DFT results

Compound & System & Method & Remark & N_contacts/A for N(film)–B(electrode) [per nm²] & Smallest interatomic separation between film-side N and electrode-side B [Å] & Average N–B contact length (N in the film, B in the electrode) [Å] & N_contacts/A for Sc(film)–B(electrode) [per nm²] & Smallest interatomic separation between film-side Sc and electrode-side B [Å] & Average Sc–B contact length (Sc in the film, B in the electrode) [Å] \\
\hline
short-circuited ZrB₂(0001)/Ga₀.₆₇Sc₀.₃₃N(0001)/ZrB₂(0001) capacitor with a wurtzite film and B-terminated electrodes & 8 cation planes thick, ordered alloy with zigzag chains of the rarer cation, AlB2-type ZrB2 strained to fit the film, abrupt single-domain model, at the interface that the polarization points away from & r2SCAN+rVV10 & not checked against measurements & 10.6 & 1.55 & 1.56 & 21.1 & 2.67 & 2.82 \\